{"compound": "tetragonal Ga2SiTe", "space_group": "I-42d", "method": "r²SCAN+rVV10", "per-axis rms displacement of Ga atoms from equilibrium at 298 K [angstrom]": 0.105, "per-axis rms displacement of Si atoms from equilibrium at 298 K [angstrom]": 0.096, "per-axis rms displacement of Te atoms from equilibrium at 298 K [angstrom]": 0.094}
{"compound": "rhombohedral Ag6SnF12", "space_group": "R-3", "method": "r2SCAN", "per-axis rms displacement of Ag atoms from equilibrium at 298 K [angstrom]": 0.142, "per-axis rms displacement of Sn atoms from equilibrium at 298 K [angstrom]": 0.113, "per-axis rms displacement of F atoms from equilibrium at 298 K [angstrom]": 0.179}
{"compound": "tetragonal NaAcS2", "space_group": "I41/amd", "method": "r²SCAN+rVV10", "per-axis rms displacement of Na atoms from equilibrium at 298 K [angstrom]": 0.163, "per-axis rms displacement of Ac atoms from equilibrium at 298 K [angstrom]": 0.091, "per-axis rms displacement of S atoms from equilibrium at 298 K [angstrom]": 0.109}
{"compound": "hexagonal Li3Sr2C6O6N6F", "space_group": "P63/m", "method": "r2SCAN", "per-axis rms displacement of Li atoms from equilibrium at 298 K [angstrom]": 0.122, "per-axis rms displacement of Sr atoms from equilibrium at 298 K [angstrom]": 0.096, "per-axis rms displacement of C atoms from equilibrium at 298 K [angstrom]": 0.084, "per-axis rms displacement of O atoms from equilibrium at 298 K [angstrom]": 0.104, "per-axis rms displacement of N atoms from equilibrium at 298 K [angstrom]": 0.094, "per-axis rms displacement of F atoms from equilibrium at 298 K [angstrom]": 0.098}
{"compound": "CuRh2O4", "space_group": "I41/amd", "method": "r2SCAN", "per-axis rms displacement of Cu atoms from equilibrium at 298 K [angstrom]": 0.101, "per-axis rms displacement of Rh atoms from equilibrium at 298 K [angstrom]": 0.064, "per-axis rms displacement of O atoms from equilibrium at 298 K [angstrom]": 0.078}
{"compound": "monoclinic SiSe2", "space_group": "P21/c", "method": "r²SCAN+rVV10", "per-axis rms displacement of Si atoms from equilibrium at 298 K [angstrom]": 0.132, "per-axis rms displacement of Se atoms from equilibrium at 298 K [angstrom]": 0.147}
{"compound": "Ca3Mg2Cu2Sb4", "space_group": "P-3m1", "method": "r²SCAN+rVV10", "per-axis rms displacement of Ca atoms from equilibrium at 298 K [angstrom]": 0.106, "per-axis rms displacement of Mg atoms from equilibrium at 298 K [angstrom]": 0.108, "per-axis rms displacement of Cu atoms from equilibrium at 298 K [angstrom]": 0.123, "per-axis rms displacement of Sb atoms from equilibrium at 298 K [angstrom]": 0.095}
{"compound": "cubic AuIn5Se8", "space_group": "F-43m", "method": "r²SCAN+rVV10", "per-axis rms displacement of Au atoms from equilibrium at 298 K [angstrom]": 0.208, "per-axis rms displacement of In atoms from equilibrium at 298 K [angstrom]": 0.142, "per-axis rms displacement of Se atoms from equilibrium at 298 K [angstrom]": 0.125}
{"compound": "tetragonal Ag2(NH3)4SO4", "space_group": "P-421c", "method": "r²SCAN+rVV10", "per-axis rms displacement of Ag atoms from equilibrium at 298 K [angstrom]": 0.164, "per-axis rms displacement of O atoms from equilibrium at 298 K [angstrom]": 0.175, "per-axis rms displacement of N atoms from equilibrium at 298 K [angstrom]": 0.162, "per-axis rms displacement of H atoms from equilibrium at 298 K [angstrom]": 0.208, "per-axis rms displacement of S atoms from equilibrium at 298 K [angstrom]": 0.130}
{"compound": "monoclinic Ca2Zr3O8", "space_group": "C2/m", "method": "r2SCAN", "per-axis rms displacement of Ca atoms from equilibrium at 298 K [angstrom]": 0.083, "per-axis rms displacement of Zr atoms from equilibrium at 298 K [angstrom]": 0.071, "per-axis rms displacement of O atoms from equilibrium at 298 K [angstrom]": 0.082}
{"compound": "tetragonal ordered Hg0.25Cd0.75Te", "space_group": "I-42m", "method": "r²SCAN+rVV10", "per-axis rms displacement of Hg atoms from equilibrium at 298 K [angstrom]": 0.188, "per-axis rms displacement of Cd atoms from equilibrium at 298 K [angstrom]": 0.162, "per-axis rms displacement of Te atoms from equilibrium at 298 K [angstrom]": 0.139}
{"compound": "orthorhombic CuNiAuO4", "space_group": "Imma", "method": "r²SCAN+U", "per-axis rms displacement of Cu atoms from equilibrium at 298 K [angstrom]": 0.090, "per-axis rms displacement of Ni atoms from equilibrium at 298 K [angstrom]": 0.072, "per-axis rms displacement of Au atoms from equilibrium at 298 K [angstrom]": 0.061, "per-axis rms displacement of O atoms from equilibrium at 298 K [angstrom]": 0.083}
{"compound": "tetragonal CaHBr", "space_group": "P4/nmm", "method": "r²SCAN+rVV10", "per-axis rms displacement of Ca atoms from equilibrium at 298 K [angstrom]": 0.106, "per-axis rms displacement of H atoms from equilibrium at 298 K [angstrom]": 0.154, "per-axis rms displacement of Br atoms from equilibrium at 298 K [angstrom]": 0.112}
{"compound": "double perovskite Ca2ScSbO6", "method": "r2SCAN", "per-axis rms displacement of Ca atoms from equilibrium at 298 K [angstrom]": 0.081, "per-axis rms displacement of Sc atoms from equilibrium at 298 K [angstrom]": 0.060, "per-axis rms displacement of Sb atoms from equilibrium at 298 K [angstrom]": 0.050, "per-axis rms displacement of O atoms from equilibrium at 298 K [angstrom]": 0.079}
{"compound": "tetragonal ZnIn2Se4", "space_group": "I-4", "method": "r²SCAN+rVV10", "per-axis rms displacement of Zn atoms from equilibrium at 298 K [angstrom]": 0.121, "per-axis rms displacement of In atoms from equilibrium at 298 K [angstrom]": 0.114, "per-axis rms displacement of Se atoms from equilibrium at 298 K [angstrom]": 0.110}
{"compound": "monoclinic CrTiVSe4", "space_group": "Cm", "method": "r2SCAN", "per-axis rms displacement of Cr atoms from equilibrium at 298 K [angstrom]": 0.079, "per-axis rms displacement of Ti atoms from equilibrium at 298 K [angstrom]": 0.089, "per-axis rms displacement of V atoms from equilibrium at 298 K [angstrom]": 0.080, "per-axis rms displacement of Se atoms from equilibrium at 298 K [angstrom]": 0.079}
{"compound": "GaSbO4", "space_group": "P21/c", "method": "r2SCAN", "per-axis rms displacement of Ga atoms from equilibrium at 298 K [angstrom]": 0.062, "per-axis rms displacement of Sb atoms from equilibrium at 298 K [angstrom]": 0.049, "per-axis rms displacement of O atoms from equilibrium at 298 K [angstrom]": 0.070}
{"compound": "cubic RbUO3", "space_group": "Pm-3m", "method": "r²SCAN+U", "per-axis rms displacement of Rb atoms from equilibrium at 298 K [angstrom]": 0.095, "per-axis rms displacement of U atoms from equilibrium at 298 K [angstrom]": 0.051, "per-axis rms displacement of O atoms from equilibrium at 298 K [angstrom]": 0.096}
{"compound": "Tl2C2O4", "space_group": "P21/c", "method": "r²SCAN+rVV10", "per-axis rms displacement of Tl atoms from equilibrium at 298 K [angstrom]": 0.152, "per-axis rms displacement of C atoms from equilibrium at 298 K [angstrom]": 0.134, "per-axis rms displacement of O atoms from equilibrium at 298 K [angstrom]": 0.158}
{"compound": "monoclinic MgMnGa4Se8", "space_group": "C2", "method": "r²SCAN+rVV10", "per-axis rms displacement of Mg atoms from equilibrium at 298 K [angstrom]": 0.121, "per-axis rms displacement of Mn atoms from equilibrium at 298 K [angstrom]": 0.120, "per-axis rms displacement of Ga atoms from equilibrium at 298 K [angstrom]": 0.109, "per-axis rms displacement of Se atoms from equilibrium at 298 K [angstrom]": 0.109}
{"compound": "orthorhombic CaPtO3", "space_group": "Pnma", "method": "r2SCAN", "per-axis rms displacement of Ca atoms from equilibrium at 298 K [angstrom]": 0.077, "per-axis rms displacement of Pt atoms from equilibrium at 298 K [angstrom]": 0.051, "per-axis rms displacement of O atoms from equilibrium at 298 K [angstrom]": 0.084}
{"compound": "C15 HfCo2", "space_group": "Fd-3m", "method": "r2SCAN", "per-axis rms displacement of Hf atoms from equilibrium at 298 K [angstrom]": 0.076, "per-axis rms displacement of Co atoms from equilibrium at 298 K [angstrom]": 0.065}
{"compound": "rhombohedral Cu4SnP10", "space_group": "R3m", "method": "r2SCAN", "per-axis rms displacement of Cu atoms from equilibrium at 298 K [angstrom]": 0.113, "per-axis rms displacement of Sn atoms from equilibrium at 298 K [angstrom]": 0.101, "per-axis rms displacement of P atoms from equilibrium at 298 K [angstrom]": 0.079}
{"compound": "cubic WN2", "space_group": "Fd-3m", "method": "r2SCAN", "per-axis rms displacement of W atoms from equilibrium at 298 K [angstrom]": 0.086, "per-axis rms displacement of N atoms from equilibrium at 298 K [angstrom]": 0.142}
{"compound": "rhombohedral SrLa2SnO6", "space_group": "R-3", "method": "r2SCAN", "per-axis rms displacement of Sr atoms from equilibrium at 298 K [angstrom]": 0.080, "per-axis rms displacement of La atoms from equilibrium at 298 K [angstrom]": 0.084, "per-axis rms displacement of Sn atoms from equilibrium at 298 K [angstrom]": 0.065, "per-axis rms displacement of O atoms from equilibrium at 298 K [angstrom]": 0.101}
{"compound": "trigonal AlSnSbO6", "space_group": "P-31c", "method": "r2SCAN", "per-axis rms displacement of Al atoms from equilibrium at 298 K [angstrom]": 0.058, "per-axis rms displacement of Sn atoms from equilibrium at 298 K [angstrom]": 0.051, "per-axis rms displacement of Sb atoms from equilibrium at 298 K [angstrom]": 0.049, "per-axis rms displacement of O atoms from equilibrium at 298 K [angstrom]": 0.065}
{"compound": "lanarkite (Pb2O(SO4))", "method": "r2SCAN", "per-axis rms displacement of Pb atoms from equilibrium at 298 K [angstrom]": 0.127, "per-axis rms displacement of S atoms from equilibrium at 298 K [angstrom]": 0.121, "per-axis rms displacement of O atoms from equilibrium at 298 K [angstrom]": 0.161}
{"compound": "hexagonal Sm3WO6(BO3)", "space_group": "P63", "method": "r2SCAN", "per-axis rms displacement of Sm atoms from equilibrium at 298 K [angstrom]": 0.067, "per-axis rms displacement of W atoms from equilibrium at 298 K [angstrom]": 0.058, "per-axis rms displacement of B atoms from equilibrium at 298 K [angstrom]": 0.072, "per-axis rms displacement of O atoms from equilibrium at 298 K [angstrom]": 0.085}
{"compound": "trigonal FeAlTeO6", "space_group": "P-31c", "method": "r²SCAN+U", "per-axis rms displacement of Fe atoms from equilibrium at 298 K [angstrom]": 0.063, "per-axis rms displacement of Al atoms from equilibrium at 298 K [angstrom]": 0.060, "per-axis rms displacement of Te atoms from equilibrium at 298 K [angstrom]": 0.049, "per-axis rms displacement of O atoms from equilibrium at 298 K [angstrom]": 0.065}
{"compound": "Y3BiRu4O14", "space_group": "R-3m", "method": "r2SCAN", "per-axis rms displacement of Y atoms from equilibrium at 298 K [angstrom]": 0.080, "per-axis rms displacement of Bi atoms from equilibrium at 298 K [angstrom]": 0.082, "per-axis rms displacement of Ru atoms from equilibrium at 298 K [angstrom]": 0.053, "per-axis rms displacement of O atoms from equilibrium at 298 K [angstrom]": 0.074}
{"compound": "orthorhombic Cu2ZnGeSe2S2", "space_group": "Pmn21", "method": "r2SCAN", "per-axis rms displacement of Cu atoms from equilibrium at 298 K [angstrom]": 0.121, "per-axis rms displacement of Zn atoms from equilibrium at 298 K [angstrom]": 0.109, "per-axis rms displacement of Ge atoms from equilibrium at 298 K [angstrom]": 0.087, "per-axis rms displacement of Se atoms from equilibrium at 298 K [angstrom]": 0.092, "per-axis rms displacement of S atoms from equilibrium at 298 K [angstrom]": 0.093}
{"compound": "trirutile-type Li2TiF6", "method": "r2SCAN", "per-axis rms displacement of Li atoms from equilibrium at 298 K [angstrom]": 0.128, "per-axis rms displacement of Ti atoms from equilibrium at 298 K [angstrom]": 0.081, "per-axis rms displacement of F atoms from equilibrium at 298 K [angstrom]": 0.110}